DFT results

| crystal | space group | theory | Hill shear modulus [GPa] | Young's modulus (Voigt–Reuss–Hill average) [GPa] | Poisson's ratio (Hill) | polycrystalline longitudinal elastic wave velocity v_l [km s⁻¹] | transverse sound velocity v_t of the polycrystalline aggregate [km s⁻¹] | θ_D from the mean sound velocity [K] |
|---|---|---|---|---|---|---|---|---|
| Li2H4O2BrI | Pmm2 | SevenNet-0+D3(BJ) (machine-learned potential) | 11.85 | 30.79 | 0.299 | 3.623 | 1.939 | 270.6 |